At the DFT (LDA) level, the (10-2) surface of NaHgGe (P21/c) shows a vacuum work function of 3.26 eV. According to DFT-r2SCAN, the (40-1) surface of Ir3Ge4 (C2/m) has a vacuum work function of 4.44 eV.